formula; symmetry; case; theory; remark; result
monoclinic HfO₂; -; interstitial C, net spin 0 μB at charge +2 and 1 μB at charge +1; hybrid DFT (HSE06); "the host also self-traps holes; such energies were too low in their lab check"; "photon energy of vertical emission on hole capture at charge +1, if radiative 1.90 eV; E_opt (vertical), hole photoionization to the valence band from charge +2 4.93 eV"
diamond cubic Si; -; interstitial O next to a monovacancy, net spin 0 μB at charge 0 and 1 μB at charge -1; DD-r²SCAN; such values missed their lab check; "vertical transition energy for radiative electron capture, initial charge state 0 0.20 eV; E_opt (vertical), electron photoionization to the conduction band from charge -1 0.47 eV; photon energy of vertical emission on hole capture at charge -1, if radiative 0.68 eV; E_opt (vertical), hole photoionization to the valence band from charge 0 0.95 eV"
wurtzite GaN; -; Ga-site vacancy next to Sc at the Ga position, net spin 1 μB at charge -2 and 0 μB at charge -3; DFT (r2SCAN); such energies were too low in their lab check; "vertical transition energy for radiative electron capture, initial charge state -2 0.17 eV; E_opt (vertical), electron photoionization to the conduction band from charge -3 1.04 eV; photon energy of vertical emission on hole capture at charge -3, if radiative 1.33 eV; E_opt (vertical), hole photoionization to the valence band from charge -2 2.20 eV"
beta-Si₃N₄; -; native N interstitial, net spin 1 μB at charge -2 and 0 μB at charge -3, in a metastable form at charge -3; HISS; "one charge is never the lowest (negative U); such values missed their lab check"; "vertical transition energy for radiative electron capture, initial charge state -2 0.52 eV; E_opt (vertical), electron photoionization to the conduction band from charge -3 3.43 eV; photon energy of vertical emission on hole capture at charge -3, if radiative 3.20 eV; E_opt (vertical), hole photoionization to the valence band from charge -2 6.11 eV"
4H-SiC; P63mc; Cu on Si's site, on the hexagonal site of Si, net spin 3 μB at charge 0 and 2 μB at charge -1; HISS; such values missed their lab check; "vertical transition energy for radiative electron capture, initial charge state 0 1.86 eV; E_opt (vertical), electron photoionization to the conduction band from charge -1 2.46 eV; photon energy of vertical emission on hole capture at charge -1, if radiative 1.22 eV; E_opt (vertical), hole photoionization to the valence band from charge 0 1.82 eV"
wurtzite AlN; P63mc; Ru on Al's site, net spin 1 μB at charge +2 and 0 μB at charge +1; DD-r²SCAN; such values missed their lab check; "vertical transition energy for radiative electron capture, initial charge state +2 4.71 eV; E_opt (vertical), electron photoionization to the conduction band from charge +1 5.99 eV; photon energy of vertical emission on hole capture at charge +1, if radiative 0.66 eV; E_opt (vertical), hole photoionization to the valence band from charge +2 1.94 eV"
low quartz (SiO₂); -; interstitial H next to Hf at the Si position, net spin 1 μB at charge 0 and 0 μB at charge -1, in a metastable form at charge 0; HISS; "one charge is never the lowest (negative U); such values missed their lab check"; "vertical transition energy for radiative electron capture, initial charge state 0 0.92 eV; E_opt (vertical), electron photoionization to the conduction band from charge -1 6.58 eV; photon energy of vertical emission on hole capture at charge -1, if radiative 2.40 eV; E_opt (vertical), hole photoionization to the valence band from charge 0 8.06 eV"
beta-Ga₂O₃; C2/m; interstitial N, net spin 1 μB at charge +2 and 2 μB at charge +1, in a metastable form at charge +2; DD-r²SCAN; "the host also self-traps holes; such values missed their lab check"; "photon energy of vertical emission on hole capture at charge +1, if radiative 0.13 eV; E_opt (vertical), hole photoionization to the valence band from charge +2 3.76 eV"
monoclinic ZrO2; P21/c; W on Zr's site, net spin 1 μB at charge +1 and 2 μB at charge 0; HISS; "the host also self-traps holes; such values missed their lab check"; "photon energy of vertical emission on hole capture at charge 0, if radiative 2.91 eV; E_opt (vertical), hole photoionization to the valence band from charge +1 5.02 eV"